First-principles data

According to rev-vdW-DF2, a sheet of monoclinic NbWS₂Te₂ in Cm, monoclinic (1 monolayer) has a N(E) within ~0.2 eV of EF of 0.765 states/eV per atom.
At the PBE+D3(BJ) level, a sheet of orthorhombic vanadium(III) oxychloride in Pmmn, orthorhombic (2-layer slab) shows a N(E) within ~0.2 eV of EF of 0.742 states/eV per atom, a spin polarization near the Fermi level of 100 % and a largest local magnetic moment (spin contribution) of 1.494 μ_B.
According to LDA, hexagonal TaWN₂ in P6̄m2, hexagonal has a N(E) within ~0.2 eV of EF of 0.414 states/eV per atom and an average Fermi velocity of 5.605 10⁵ m/s.
At the GGA-PBEsol level, the (010) surface of NiTi in P21/m (7.9 Å film) shows a N(E) within ~0.2 eV of EF of 1.111 states/eV per atom.
According to PW91, the (11-20) surface of MnFe3 in P-6m2 (4.9 Å film) (remark: doubtful: the cells may differ in a second way, such as a distortion that only some of them made, so their differences needn't come from the stated change) has a N(E) within ~0.2 eV of EF of 1.905 states/eV per atom.
According to LDA, a (110)-oriented monoclinic Nb₂WMo₂ surface in C2/m, monoclinic (8.5-Å-thick slab) has a N(E) within ~0.2 eV of EF of 0.816 states/eV per atom.
At the r²SCAN level, a (010)-oriented monoclinic TaW₃Ag surface in Cm, monoclinic (6.8-Å-thick slab) shows a N(E) within ~0.2 eV of EF of 0.765 states/eV per atom.
According to GGA-PBEsol, the (11-20) surface of PbGe3 in P3m1 (6.3 Å film) has a N(E) within ~0.2 eV of EF of 0.469 states/eV per atom.
According to rVV10, orthorhombic PtNiSi₂ in Pmc2₁, orthorhombic has a N(E) within ~0.2 eV of EF of 0.248 states/eV per atom.
According to vdW-DF-cx, HfSeTe in P3m1 has a N(E) within ~0.2 eV of EF of 0.225 states/eV per atom and an average Fermi velocity of 4.192 10⁵ m/s.
According to PW91, a (100)-oriented orthorhombic TiTaSi₂ surface in Immm, orthorhombic (8.9-Å-thick slab) (remark: doubtful) has a N(E) within ~0.2 eV of EF of 0.721 states/eV per atom.
At the LDA level, HfTe2 in P-3m1 shows a N(E) within ~0.2 eV of EF of 0.310 states/eV per atom and an average Fermi velocity of 5.226 10⁵ m/s.
At the GGA-PBEsol level, the (001) surface of SnSTe in F-43m (11.3 Å film) shows a N(E) within ~0.2 eV of EF of 0.246 states/eV per atom.
According to GGA-PBE, hexagonal Na₂LiSn in P6₃/mmc, hexagonal has a N(E) within ~0.2 eV of EF of 0.744 states/eV per atom, a modulus of rigidity (Hill average) of 7.45 GPa, a Hill-averaged Young's modulus of 19.66 GPa, an elastic constant C11 of 27.21 GPa, an elastic constant C12 of 16.93 GPa and an elastic constant C13 of 11.18 GPa.
According to GGA-PBEsol, a (100) film of CaPd₂As₂ (~9 Å thick, indexed on the ordered crystal's axes) (remark: doubtful) has a N(E) within ~0.2 eV of EF of 0.444 states/eV per atom.
According to r²SCAN, PrAg2Si2 in I4/mmm has a N(E) within ~0.2 eV of EF of 0.456 states/eV per atom, a spin polarization near the Fermi level of 43.08 % and a largest local magnetic moment (spin contribution) of 2.026 μ_B.
According to LDA, a sheet of tetragonal CuSnO₂ in P4mm, tetragonal (1 monolayer) (remark: doubtful) has a N(E) within ~0.2 eV of EF of 0.244 states/eV per atom.
According to GGA-PBE, a (110)-oriented cubic MoNiSi surface in F4̄3m, cubic (7.9-Å-thick slab) has a N(E) within ~0.2 eV of EF of 1.067 states/eV per atom, a spin polarization near the Fermi level of 35.33 % and a largest local magnetic moment (spin contribution) of 0.625 μ_B.
According to r2SCAN+rVV10, a (101̄0)-oriented trigonal CoNi₂Al₃ surface in P3̄m1, trigonal (17.5-Å-thick slab) has a N(E) within ~0.2 eV of EF of 0.622 states/eV per atom.
According to GGA-PBEsol, a (110)-oriented orthorhombic ordered W₀.₅Mo₀.₅Si₂ surface in Cmme, orthorhombic (7.8-Å-thick slab) has a N(E) within ~0.2 eV of EF of 0.419 states/eV per atom.
According to GGA-PBE, the (100) surface of IrO2 in P42/mnm (9.1 Å film) has a N(E) within ~0.2 eV of EF of 0.767 states/eV per atom.
According to GGA-PBE, a (112̄0)-oriented rhombohedral BaZrO₂ surface in R3m, rhombohedral (3.7-Å-thick slab) has a N(E) within ~0.2 eV of EF of 0.661 states/eV per atom.
At the GGA-PBEsol level, the (010) surface of Ni3AgZn4 in Cmmm (6.0 Å film) shows a N(E) within ~0.2 eV of EF of 0.532 states/eV per atom.
At the LDA level, the (001) surface of WMo2 in Fmmm (20.0 Å film) shows a N(E) within ~0.2 eV of EF of 0.693 states/eV per atom.